ScTaO4 (scandium tantalate) [No. 115], at 9 GPa by PBEsol -> calculated band gap 2.52 eV
GaF3 (gallium fluoride) [No. 167], on the lattice of AlF3 by PBE0 -> calculated smallest direct gap 8.194 eV [experiment: unstrained GaF3 (R-3c): band gap 9.8 eV]
Ti2HfCN2 [No. 156] by PBE -> volume 10.6 Å³/atom
MnFeNi2 [Pmmm] by PW91 -> density of states within about 0.4 eV of the Fermi level 0.822 states/eV per atom, largest spin moment on one atom 3.308 μB